Simulation summary

RPBE//r²SCAN+rVV10 predicts that AlN(10-10), with one OH on each top Al and one H on each top N, after replacing 2.2 OH per nm² by F (0.93 nm² cell) (remark: the starting surface has a lower form) has a change in vacuum level on surface modification, aligned to the potential in the slab interior of 0.46 eV.

optB88-vdW//rev-vdW-DF2 predicts that the BBB adsorbate on Rh(211) (remark: the same calculation in rev-vdW-DF2 missed its lab check; the surface itself rearranges; some starts fell apart, so it may be short-lived) has a reaction energy of formation from gaseous BH3 and gaseous H2 of -4.40 eV.